Computed values

Task: estimate the r2SCAN with half a core hole result for an O atom (neighbours Ga at 1.89 Å (which has 4 O), In at 2.10 Å (5 O), In at 2.11 Å (6 O)) in amorphous InGaZnO4 with a low mass density of 5.53 g cm⁻³ (sample 2, generated by quenching, no defect introduced, smeared by 1 eV, energy axis anchored to the peak position measured for ZnO) (remark: not checked against measurements; a learned potential made the glass).
Answer: peak absorption cross section at the oxygen K edge (1st peak out of 4) 0.84 Mb, O K-edge XANES peak height (absolute cross section, 2nd of 4 peaks) 1.08 Mb, photoabsorption cross-section σ at the 3rd of 4 O K-edge peaks 0.98 Mb and O K-edge absorption cross section at the 4th of 4 peaks 0.41 Mb

Task: estimate the DD-PBE0 on HSE06 geometries result for the gallium-boron pair (Ga_Si–B_Si) in silicon (charge -1, spin 1/2, about C3v symmetry, nucleus: Si with 4 Si at 2.36 to 2.37 Å, 6.08 Å from the atom with the most spin, mean of 3 alike) (remark: probably depends on the cell's size; the isotropic part lacks core polarization).
Answer: isotropic hyperfine interaction with the ²⁹Si nucleus -4.13 MHz and anisotropic ²⁹Si hyperfine constant b (A∥ = a + 2b) -3.10 MHz

Q: What does HSE06 on r2SCAN geometries give for an H atom (neighbours Ga at 1.73 Å (which has 3 O), Zn at 1.79 Å (3 O); nearest O at 2.71 and 2.75 Å) at an O vacancy holding one H (charge -1; as H on metal; the missing O was bonded to 1 In, 1 Ga and 2 Zn; nearest metals Zn at 1.9 Å, Ga at 1.9 Å, Zn at 2.4 Å, In at 3.2 Å and Ga at 3.4 Å) in amorphous indium gallium zinc oxide with an atomic ratio of In:Ga:Zn = 3:1:2 (remark: such values missed their lab check, which had only other elements; a learned potential made the glass; it may ionize in a larger cell; metals trap two of the electrons, and in HSE06 such forms are almost never as stable as charge +1)?
A: The nuclear quadrupole coupling constant C_Q of ²H is 0.046 MHz and the asymmetry parameter of the nuclear quadrupole interaction is 0.59.

Q: What does r2SCAN + Boltzmann transport with a constant mean free path give for orthorhombic BaAl2Si2 (space group Pnma) (after r2SCAN structural relaxation, unit cell with b < a < c) (remark: not checked against measurements; its Fermi surface is small, so slight doping could change this greatly)?
A: The transverse ordinary magnetoresistance Δρ/ρ0 (three-axis mean, B × mean free path = 100 T·nm) is 3.7 %, the transverse ordinary magnetoresistance Δρ/ρ0 (three-axis mean, B × mean free path = 1000 T·nm) is 200 %, the longitudinal orbital MR (three-axis average, field × mean free path = 100 T nm) is 0.72 % and the longitudinal orbital MR (three-axis average, field × mean free path = 1000 T nm) is 9.5 %.

Q: What does r2SCAN+rVV10 give for a surface Ni atom (bonded to H and 4 Si, and to Si of the adsorbate; 0.1 Å above the adsorbate-free surface's top heavy atom) beside reacted SiH3Cl (split into SiH3 (on Ni and Si) and Cl (on Si)) on bare NiSi(010), in the setting Pnma, whose b is the shortest axis (coverage 0.89 per nm²) (remark: the thin slab distorts; the surface is metastable, as it has a lower form; other products may be lower)?
A: The bond distance R(Ni–H) is 1.64 Å, the minimum bond distance r_min(Ni–Si) is 2.25 Å, the longest Ni–Si bond length is 2.41 Å and the Ni(surface)-Si(adsorbate) bond distance is 2.48 Å.

Q: What does harmonic transition-state theory on optB88-vdW//rev-vdW-DF2 give for the surface reaction BHOH_ads → BOH_ads + H_ads on single-crystal W(110) (remark: the same calculation in rev-vdW-DF2 missed its lab check on barriers)?
A: The log10 k_fwd (s⁻¹) at 200 °C is 11.8, the log10 k_fwd (s⁻¹) at 300 °C is 12.1, the log10 k_fwd (s⁻¹) at 400 °C is 12.3 and the 300 °C reverse rate constant per site at unit coverages, log10(k/s⁻¹) is 9.6.

Task: estimate the rev-vdW-DF2 result for the reaction Mo((CH3)3CN)2(HN(CH3)2)(NH)* → Mo((CH3)3CN)2(NH)* + HN(CH3)2* on Mo/N-terminated β-Mo2N(001).
Answer: TS Mo···N distance (bond cleavage) 2.85 Å, rigid-slab imaginary frequency at the first-order saddle point, given as a positive number 61 cm^-1, Bader charge on the adsorbate in the transition state (net) -1.29 e and E_ZPE(TS) − E_ZPE(IS) -0.04 eV

Q: What does PBEsol on rescaled r2SCAN geometries give for cleavage through a sheet of Li on Al sites in the (111) plane of Al (space group Fm-3m) (3.63 Li per nm² or 1 per 4 primitive cells of the plane, neutral cell, cut between atomic planes 2.30 Å apart) (remark: not checked against measurements)?
A: The change in work of separation per Li solute atom vs. the undoped crystal, without surface relaxation is -0.20 eV, the critical stress σc for rigid cleavage, estimated at the r²SCAN peak-stress opening is 11.7 GPa and the relative change in peak traction compared with the pure crystal, estimated at the r2SCAN peak opening is -3.8 %.

Task: estimate the RPBE//rev-vdW-DF2 result for the dissociation step *SiH3SiHSiH3 → *SiH3SiH + *SiH3 on the (100) facet of CoSi terminated by both Co and Si.
Answer: Ea from the adsorbed reactant 0.99 eV

Q: What does RPBE//r2SCAN+rVV10 give for the etch reaction Ru(s) + 2 HCl(g) + 3 CO(g) → RuCl2(CO)3(g) + H2(g) of solid Ru (space group P63/mmc) (remark: only r2SCAN+rVV10 has a lab check's verdict)?
A: The overall ΔE per removed atom is -2.06 eV.

Task: estimate the HSE result for a missing Si atom close to the Si4O5N2/Si(001) heterointerface (d = 5.0 Å into Si from interface 2, 4 bonded Si neighbours) (remark: one site in one model; one charge is only metastable; the defect moves or rebonds away from this site; the carrier is trapped on other atoms nearby; this method missed its lab check; includes rebonding).
Answer: vertical CTL (-2 → -1) referenced to the Si VBM 1.18 eV and configuration coordinate displacement ΔQ for the -1/-2 transition 4.8 amu^½ Å

Q: What does RPBE on rescaled r2SCAN geometries give for a free-standing (100) slab, 3.93 nm thick, of cubic copper (space group Fm-3m) (number of atomic layers N = 22) (remark: this method missed its lab check on elements' work functions)?
A: The work function Φ is 4.31 eV.

Task: estimate the scalar-relativistic LDA result for an isolated pair of neutral K and Pb atoms (lowest electronic state found, spin-unrestricted) (remark: unlike r2SCAN's).
Answer: 2M_S at R = 0.5 Å 1 and 2M_S at R = 0.6 Å 3

Q: What does optB88-vdW//r2SCAN+rVV10 give for MoCl5 adsorbed on a full inhibitor layer of trimethoxy(phenyl)silane (bound by SiPh(OMe)3 → SiC9H13O3* + ½ H2; 1.3 per nm²), less one molecule per cell, on pristine Mo(110) (A = 1.54 nm² per cell) (remark: not checked against measurements; a better pose may have been missed; the adsorbed precursor is ionized, so this holds only at about one per cell)?
A: The adsorption energy of the intact molecule, negative when bound is -1.20 eV.

Q: What does r2SCAN on r2SCAN+rVV10 geometries give for a Br atom (bonded to H, and to Ir of the surface) of intact adsorbed HBr on bare Ir(111) (coverage 0.98 per nm²) (remark: at best metastable, as a reacted form is lower)?
A: The Bader charge on Br in the ground state is -0.04 e, the q_Bader(Br) with the core hole (hole charge included) is 0.27 e and the increase in the adsorbate's Bader electron population with the core hole (an overestimate of the charge transfer) is 0.59.

Q: What does HSE give for germanium replacing hafnium (Ge_Hf) in orthorhombic ordered Hf0.5Zr0.5O2 (space group Cmmm) (remark: the carriers may be the host's own; a charge may not be stable; a further charge may be stable)?
A: The max. stable charge state q is 2 e.